[r2SCAN on HSE06 geometries] MgO (space group Fm-3m), N on O's site next to N on O's site, charge +1, spin 1/2, about D2h symmetry, nucleus: Mg with 4 O at 1.95 to 2.20 Å and 2 N at 1.97 Å, 1.97 Å from the atom with the most spin, mean of 2 alike (remark: this charge is never the stable one): ²⁵Mg quadrupolar coupling constant C_Q = 16.6 MHz, Voronoi spin population of the atom = -0.003 electrons